Calculated properties

Within DFT-PBEsol, wurtzite GaN alloyed with B at 4.17% of the cation sites (zero stress, one Ga46B2N48 special quasirandom structure (SQS)) (remark: not checked against measurements) is found to have a longitudinal sound speed along c at open circuit of 8.08 km/s.
A Zn atom (bonded to 5 O at 1.96 to 2.27 Å) in low-density amorphous InGaZnO4 (5.24 g/cm³) (undefected host, quenched structure no. 1) was studied in LAK on r2SCAN geometries (remark: such values missed their lab check; a learned potential made the glass), where its quadrupole coupling C_Q of ⁶⁷Zn equals -11.0 MHz.
A C atom (bonded to H and 2 C, and to Ir of the surface) of intact adsorbed hexafluoroacetylacetone (enol) on pristine Ir(111) (adsorbed at a surface density of 0.98 × 10¹⁴ per cm²) was studied in RPBE ΔSCF on r2SCAN+rVV10 geometries (remark: not checked against measurements), where its core-level C 1s binding-energy shift (relative to C bonded to H and 2 C in gaseous Hhfac, after adding the adsorbate-free surface's work function) equals -1.84 eV.
Within HSE06 on r2SCAN+rVV10 geometries, polar orthorhombic (Pca21) Hf0.5Zr0.5O2 with Y on 18.8% of the cation sites and compensating vacancies on 4.69% of the O sites (zero stress, one Hf13Zr13Y6O61 special quasirandom structure (SQS)) (remark: not checked against measurements; the polar phase is strongly distorted; a more distorted form of the stress-free polar phase is lower) is found to have a calculated band gap (counting any defect levels) of 5.3 eV.
Sc-doped zinc-blende GaN (29.2% of cations replaced) (zero stress, one Ga34Sc14N48 special quasirandom structure (SQS)) was studied in DFT (LDA) (remark: the same calculation in HSE06 missed its lab check), where its calculated band gap (counting any defect levels) equals 2.6 eV.
Within optB86b-vdW on r2SCAN geometries, silver diffusion via vacancies in Rh in Fm-3m (replacing rhodium, with a rhodium-site vacancy as its partner) (remark: not checked against measurements) is found to have a migration barrier (in all three dimensions) of 1.87 eV, a top of the highest hop in which the guest moves (above the lowest guest-vacancy pair) of 1.09 eV and a solute-vacancy binding energy (positive if they attract) of 0.21 eV.
polar orthorhombic (Pca21) HfO2 with Al on 12.5% of the cation sites and compensating vacancies on 3.12% of the O sites ((111) layer strained biaxially by 0%, random alloy modelled by a single Hf28Al4O62 SQS, no domain walls, long axis as 1 and polarization direction as 3, fluorite taken as the nonpolar reference) was studied in DFT-r2SCAN (remark: not checked against measurements; a more distorted form of the stress-free polar phase is lower), where its piezoelectric constant e33 equals -2.56 C/m², its piezoelectric constant e31 equals -2.41 C/m², its piezoelectric constant e32 equals -1.46 C/m², its piezoelectric constant e15 equals -0.07 C/m² and its piezoelectric constant e24 equals 0.45 C/m².
Within r2SCAN + one-dimensional multiphonon theory with HSE06 coupling, La_Hf-Va_O in m-HfO2 (at the O site with 3 Hf neighbors (average distance 2.08 Å), spin moment 1 μB in the 0 charge state and 0 μB in the -1 charge state) (remark: other routes probably dominate; such values missed their lab check badly, and real capture can be far faster) is found to have a direct multiphonon capture cross-section at 300 K (electron capture at charge 0) of 1e-16 cm².
Within optB88-vdW//rev-vdW-DF2, the reaction Cu(acac)2* → Cu(CH3C(O)CHC(CH2)O)(acac)* + H* on Al-terminated θ-CuAl2(001) precovered with 3.8 CH3 per nm² (1.83 nm² cell, acac: acetylacetonate) (remark: the same calculation in rev-vdW-DF2 missed its lab check on clean surfaces' barriers; the surface itself rearranges; the search may have missed a lower arrangement of the layer) is found to have an energy of the transition state relative to the gas-phase reactant of -3.88 eV.
the gas-phase dissociative ionization e⁻ + VCl3(SMe) → VCl2(SMe)⁺ (rearranged) + Cl + 2 e⁻ was studied in PBE0-D3(BJ)//ωB97X-D3(BJ) (remark: not checked against measurements), where its thermochemical threshold energy at 0 K equals 11.82 eV.
Within PBEsol on HSE06 geometries, Al_Si-Ni_i in diamond cubic Si (charge 0, spin 1/2, about Cs symmetry, nucleus: Ni with 5 Si at 2.31 to 2.38 Å and 1 Al at 2.36 Å, part of the defect and with the most spin) (remark: not checked against measurements; rough, as it's sensitive to the k-mesh) is found to have a quadrupole coupling eQVzz/h of ⁶¹Ni of 3.71 MHz.
Within HSE06-D3//r2SCAN+rVV10, HexSH adsorbed on amorphous Si3N4 with 4.3 NH2 and 4.3 NH per nm² (coverage 0.86 per nm², intact) (remark: not checked against measurements; one small patch, and a learned potential made the glass; the surface is metastable, as it has a lower form) is found to have an adsorption energy (negative if bound) of -1.02 eV.
Rh on Al's site in α-Al2O3 in R-3c (in its lowest form at each charge) was studied in DFT-HSE06 (remark: the supercell may bias an open shell's anisotropy; not checked against measurements), where its lowest principal value of the elastic dipole (positive if it expands the crystal) (charge +1, Fermi level at the valence band top) equals 5.8 eV, its middle principal value of the elastic dipole (positive if it expands the crystal) (charge +1, Fermi level at the valence band top) equals 5.8 eV and its highest principal value of the elastic dipole (positive if it expands the crystal) (charge +1, Fermi level at the valence band top) equals 13.1 eV.
ZrO2 in the tetragonal P42/nmc phase (in-plane lattice fixed to the polar phase's (001) plane at +2% biaxial strain, most stable orientation of this phase) was studied in r2SCAN+rVV10 (remark: the tetragonal cell is distorted, and is tetragonal only on average), where its effective coordination number of Zr equals 6.5, its mean bond length of Zr equals 2.134 Å, its effective coordination number of O equals 3.3 and its mean bond length of O equals 2.137 Å.
Within r2SCAN+rVV10, the reaction N2H4(g) → NH2* + NH2* (dissociative adsorption; NH2 goes to the Ga atom and NH2 to the N atom) at two top atoms that surface each other across a trough (bare Ga and bare N) on bare GaN(10-10) (surface supercell of 1.32 nm²) is found to have a length of the new N-Ga bond in the product of 2.09 Å and a length of the new N-N bond in the product of 1.47 Å.
Within DFT-r2SCAN, a free-standing 0.59 nm diameter [111] nanowire of CoSi in P213 (20 atoms per repeat, as Co10Si10) (remark: a lower magnetic state may have been missed; magnetic here, unlike the bulk, perhaps spuriously) is found to have a density of states at the Fermi level of 0.360 states/(eV atom).
gaseous InCpMe2 (name: (cyclopentadienyl)dimethylindium) was studied in binary-encounter-Bethe (BEB) theory on Hartree-Fock orbitals with an ωB97M-V threshold (remark: not checked against measurements), where its total electron-impact ionization cross section at 8 eV equals 0.00335 Å², its total electron-impact ionization cross section at 10 eV equals 0.971 Å², its total electron-impact ionization cross section at 12 eV equals 2.13 Å², its total electron-impact ionization cross section at 15 eV equals 4.11 Å², its total electron-impact ionization cross section at 20 eV equals 8.62 Å² and its total electron-impact ionization cross section at 30 eV equals 15.0 Å².
hydrogen at the [1-10] tilt Σ11 (113) symmetric coincidence-site-lattice grain boundary in FCC Al (one impurity atom per 0.93 nm²) was studied in RPBE (remark: only its sign in r2SCAN was checked against measurements), where its Rice-Wang change in the work of separation per solute atom (negative if embrittling) (solute left where the cleavage finds it) equals -0.44 eV.
Within r2SCAN+rVV10//rev-vdW-DF2, SiHI2/C49-TiSi2(021) (Si-terminated, a < c < b) (remark: the same calculation in rev-vdW-DF2 missed its lab check; the surface itself rearranges; some starts fell apart, so it may be short-lived) is found to have a formation energy (against HI(g), SiH4(g) and H2(g)) of -2.74 eV.
Within PBEsol + Boltzmann transport, H* on hcp Ru(10-10), one adsorbate per cell (cleaved so that the top layer lies 0.78 Å above the next layer, surface cell of 92 Å²) (remark: the same calculation in r2SCAN missed its lab check) is found to have a diffuseness 1 - p of electron scattering (share of drift momentum lost, 0 if specular) of 0.540, an added resistivity times thickness per surface of a thick film (averaged over current directions) of 3.66 μΩ cm nm, an added resistivity times thickness per surface of a thick film (current along [1-210]) of 4.31 μΩ cm nm, an added resistivity times thickness per surface of a thick film (current along [0001]) of 3.00 μΩ cm nm, a diffuse-scattering cross-section per defect of 8.8 Å² and a rise in resistivity times thickness over the clean surface's, scaled to one defect per nm² of 0.60 μΩ cm nm.
A Ga atom (with a share of the trapped electrons; neighbours O at 1.84, 1.89 and 1.98 Å; nearest metal Zn at 2.45 Å; 2.1 Å from the defect) at an O vacancy (charge 0; the missing O was bonded to 1 In, 1 Ga and 2 Zn; nearest metals Zn at 1.8 Å, Ga at 2.1 Å, In at 2.5 Å, Zn at 2.6 Å and Zn at 2.9 Å) in amorphous multicomponent oxide with In, Ga and Zn cations in a mole ratio of 1:1:2 was studied in DFT-r2SCAN (remark: such values missed their lab check; a learned potential made the glass), where its quadrupole coupling C_Q of ⁷¹Ga equals -22.1 MHz and its field-gradient asymmetry η equals 0.76.
Within RPBE, diffusion of the Si vacancy along the coincidence interface of Si-terminated NiSi2(111) with Ti-terminated TiN(111) (7:12 coincidence cell, rotation angle 10.9°, TiN strained by -2.8% and -2.8%) (remark: the same calculation in r2SCAN missed its lab check; an idealized interface) is found to have a migration barrier (along [-101]) of 1.32 eV, a migration barrier (along [1-21]) of 1.32 eV, a migration barrier in the easiest direction minus the bulk's of 0.12 eV and a migration barrier in the easiest direction minus the bulk's, plus the segregation energy of 0.08 eV.
Within scalar-relativistic r2SCAN, a free pair of neutral scandium and gallium atoms (lowest state found, V(r)/(Z_1Z_2e²/4πε_0r)) (remark: not checked against measurements) is found to have a screening function (1.8 Å apart) of 0.000555, a screening function (2 Å apart) of 0.000110, a screening function (2.2 Å apart) of -0.000180 and a screening function (2.4 Å apart) of -0.000342.
Within r2SCAN+rVV10, La-doped tetragonal ZrO2 (P42/nmc, 6.25% cation substitution, 1.56% of O sites vacant for charge compensation) with dopants sequentially filling adjacent cation planes perpendicular to the b axis of the polar phase (Zr30La2O63 supercell, cell shape and volume relaxed to zero stress) (remark: not checked against measurements) is found to have a shortest edge of the pseudocubic cell of 5.125 Å, a middle edge of the pseudocubic cell of 5.128 Å and a longest edge of the pseudocubic cell of 5.203 Å.